Computed values

| Compound | Symmetry | Functional | Result |
|---|---|---|---|
| Pd2NiAl | Fm-3m | DFT-r2SCAN | unscreened Drude ħω_p 4.48 eV; minimum unscreened plasma energy over polarizations 4.33 eV; ħω of the lowest plasmon 15.80 eV; solar absorptivity of the opaque material 40 %; VLT (10 nm film) 27 %; mean imaginary part of the interband dielectric function from 800 to 2500 nm 37 |
| Sc4Ir3Al16 | P4/mmm | DFT-r2SCAN | unscreened Drude ħω_p 2.79 eV; minimum unscreened plasma energy over polarizations 1.99 eV; ħω of the lowest plasmon 16.41 eV; solar absorptivity of the opaque material 44 %; VLT (10 nm film) 20 %; width of the hyperbolic frequency range 0.00 eV |
| Cu3Ru4O12 | Im-3 | r2SCAN+U | unscreened Drude ħω_p 3.04 eV; ħω of the lowest plasmon 1.05 eV; energy width of the transparent range above the plasmon 0.00 eV; solar absorptivity of the opaque material 66 %; VLT (10 nm film) 48 %; mean imaginary part of the interband dielectric function from 800 to 2500 nm 3.4 |
| Mg6Cu2Al | Immm | DFT-r2SCAN | unscreened Drude ħω_p 4.73 eV; ħω of the lowest plasmon 11.55 eV; plasmonic figure of merit −ε′/ε″ at 633 nm 1.7; solar absorptivity of the opaque material 17 %; VLT (10 nm film) 20 %; width of the hyperbolic frequency range 0.00 eV |
| Sc2CuZn2 | C2/m | DFT-r2SCAN | unscreened Drude ħω_p 3.47 eV; minimum unscreened plasma energy over polarizations 2.44 eV; ħω of the lowest plasmon 12.91 eV; plasmonic figure of merit −ε′/ε″ at 633 nm 0.63; solar absorptivity of the opaque material 38 %; VLT (10 nm film) 38 % |
| La2CoRuSi2 | P-4m2 | DFT-r2SCAN | unscreened Drude ħω_p 2.48 eV; minimum unscreened plasma energy over polarizations 2.42 eV; ħω of the lowest plasmon 14.71 eV; solar absorptivity of the opaque material 49 %; VLT (10 nm film) 26 %; width of the hyperbolic frequency range 0.00 eV |
| YPt2Si2 | P4/nmm | DFT-r2SCAN | unscreened Drude ħω_p 5.05 eV; minimum unscreened plasma energy over polarizations 3.98 eV; ħω of the lowest plasmon 18.54 eV; plasmonic figure of merit −ε′/ε″ at 633 nm 0.21; solar absorptivity of the opaque material 44 %; VLT (10 nm film) 40 % |
| CaAg4Au4 | I4/mmm | DFT-r2SCAN | unscreened Drude ħω_p 6.39 eV; minimum unscreened plasma energy over polarizations 5.58 eV; plasmonic figure of merit −ε′/ε″ at 633 nm 1.4; solar absorptivity of the opaque material 25 %; VLT (10 nm film) 41 %; width of the hyperbolic frequency range 0.00 eV |
| UPS | P4/nmm | DFT-r2SCAN | unscreened Drude ħω_p 3.95 eV; minimum unscreened plasma energy over polarizations 0.63 eV; ħω of the lowest plasmon 18.27 eV; solar absorptivity of the opaque material 53 %; VLT (10 nm film) 56 %; width of the hyperbolic frequency range 0.05 eV |
| Sr5Cu2Zn5 | C2/m | DFT-r2SCAN | unscreened Drude ħω_p 3.41 eV; minimum unscreened plasma energy over polarizations 2.98 eV; ħω of the lowest plasmon 9.94 eV; plasmonic figure of merit −ε′/ε″ at 633 nm 1.3; solar absorptivity of the opaque material 29 %; VLT (10 nm film) 47 % |
| LaMgAg | P-6m2 | DFT-r2SCAN | unscreened Drude ħω_p 3.26 eV; minimum unscreened plasma energy over polarizations 3.20 eV; ħω of the lowest plasmon 10.47 eV; plasmonic figure of merit −ε′/ε″ at 633 nm 1.1; solar absorptivity of the opaque material 32 %; VLT (10 nm film) 37 % |
| La2AlSi2 | Pbam | DFT-r2SCAN | unscreened Drude ħω_p 2.58 eV; minimum unscreened plasma energy over polarizations 2.28 eV; ħω of the lowest plasmon 13.85 eV; solar absorptivity of the opaque material 45 %; VLT (10 nm film) 21 %; width of the hyperbolic frequency range 0.00 eV |
| BaCuIn4 | Cmcm | DFT-r2SCAN | unscreened Drude ħω_p 4.65 eV; minimum unscreened plasma energy over polarizations 4.23 eV; ħω of the lowest plasmon 10.97 eV; plasmonic figure of merit −ε′/ε″ at 633 nm 0.86; solar absorptivity of the opaque material 28 %; VLT (10 nm film) 22 % |
| Co2MnGe | P4/mmm | DFT-r2SCAN | unscreened Drude ħω_p 3.58 eV; minimum unscreened plasma energy over polarizations 3.53 eV; ħω of the lowest plasmon 18.85 eV; solar absorptivity of the opaque material 48 %; VLT (10 nm film) 21 %; width of the hyperbolic frequency range 0.00 eV |
| Ti5InAl4 | P4/mmm | DFT-r2SCAN | unscreened Drude ħω_p 4.22 eV; minimum unscreened plasma energy over polarizations 2.41 eV; ħω of the lowest plasmon 16.22 eV; solar absorptivity of the opaque material 44 %; VLT (10 nm film) 26 %; width of the hyperbolic frequency range 0.00 eV |
| Ti4CN3 | Pm-3m | DFT-r2SCAN | unscreened Drude ħω_p 6.54 eV; ħω of the lowest plasmon 12.51 eV; plasmonic figure of merit −ε′/ε″ at 633 nm 0.90; solar absorptivity of the opaque material 37 %; VLT (10 nm film) 63 %; mean imaginary part of the interband dielectric function from 800 to 2500 nm 11 |